DFT (LDA) gives La$_{6}$Ge$_{2}$SeS$_{3}$ (C2) (remark: doubtful: it includes the strain energy of another functional's geometry) a mixing energy relative to La$_{3}$GeSe$_{2}$ and La$_{3}$GeS$_{2}$ in the Immm structure of 2.769 meV per atom.